Calculated properties

triclinic CsMgBeCl5 (space group #1) / r²SCAN / formation energy: -2.01 eV/atom
PbFCl-type CeOBr / GGA-PBEsol / calculated band gap: 0.00 eV
orthorhombic CsRbLi4AsP (space group #25) / HSE / formation energy: -0.62 eV/atom
rhombohedral Ga7NAs6 (space group #146) / r²SCAN / mean electron effective mass: 0.05 m_e
HfZr2PbO8 (space group I-42m) / SevenNet-l3i5 (machine-learned potential) / formation energy: -2.71 eV/atom
BaSbAsO6 (space group P312), at 16 GPa / HSE (remark: without LO-TO splitting) / highest zone-center phonon frequency: 785 cm-1
orthorhombic Ga3AlAs2Sb2 (space group #25) / r²SCAN / volume: 25.8 Å³/atom
CaAl2TiO6 (space group R-3) / mTASK (remark: doubtful) / hole mass (harmonic mean over directions): 1.046 m_e